First-principles data

Σ27(115) grain boundary in Cu with substitutional S at the tight site by LDA (Quantum ESPRESSO, on a learned potential's structure) → mean segregation energy ΔE_seg per point defect -0.353 eV
substitutional P on Si site 1 of plane 3, with 4 Si nearest neighbors, in sample 4 of an amorphous Ti0.33Si0.67 contact to Si by r2SCAN (VASP, relaxed) → segregation energy with respect to a bulk site -0.601 eV, ΔΦ_Bn -0.738 eV, dopant-induced volume change ΔV -3.43 Å³
a (10-12) grain boundary in Ru with S for its roomy atom and S for its tight atom, in a 2-fold cell by r2SCAN (our DFT code, on a learned potential's structure) → specific resistance 0.898 fΩ m²
a (10-13) grain boundary in Ru with its roomy atom taken out by PET-MAD (a learned potential) → mean segregation energy ΔE_seg per point defect 0.342 eV, grain boundary excess volume 0.670 Å
Σ11(113) iridium grain boundary co-doped with interstitial chlorine (site 1) and interstitial hydrogen (site 2) by PET-MAD (a learned potential) → mean segregation energy ΔE_seg per point defect -1.22 eV, grain boundary energy -2.71 J/m², grain boundary excess volume 2.12 Å
substitutional In on Si site 1 of plane 3, with 4 Si nearest neighbors, in sample 7 of an amorphous Ti0.50Si0.50 contact to Si by r2SCAN (VASP, relaxed) → segregation energy with respect to a bulk site -0.7 eV, ΔΦ_Bn 0.386 eV, dopant-induced volume change ΔV 7.93 Å³
chemisorbed O on 1 ML Tc/Ir(111) by the mean of r2SCAN and BEEF-vdW → adsorption energy of oxygen at a coverage of 1/4 ML -3.74 eV, E_ads(O) from 1/4 to 1/2 ML -3.42 eV, energy of adsorption of additional oxygen from 1/2 up to 1 monolayer coverage -3.01 eV, Δφ(θ = 1/4 ML) 0.01 eV, perpendicular O–substrate stretch at θ = 1/4 ML 504 cm⁻¹, energy change ΔE for reversing the order of the top two layers beneath an oxygen adlayer 0.45 eV atom⁻¹
O/Al(111) at +10.5% strain by HSE06 (our DFT code) → adsorption energy of oxygen at a coverage of 1/4 ML -4.16 eV, E_ads(O) from 1/4 to 1/2 ML -4.65 eV, energy of adsorption of additional oxygen from 1/2 up to 1 monolayer coverage -5.28 eV, Δφ(θ = 1/4 ML) -0.10 eV